{"formula": "Al diffusion along the (21-31) twin boundary in hcp Ru", "xc": "r2SCAN", "remark": "this method missed its lab check", "migration energy of the substitutional aluminum–ruthenium vacancy complex along [-12-1-3] [eV]": 1.78, "migration barrier of the pair of substitutional Al and a vacancy on Ru sites (in the plane, perpendicular to [-12-1-3]) [eV]": 1.78, "diffusion barrier of the Al interstitial or interstitialcy along [-12-1-3] [eV]": 1.46, "migration barrier of the Al interstitial or interstitialcy (in the plane, perpendicular to [-12-1-3]) [eV]": 1.98}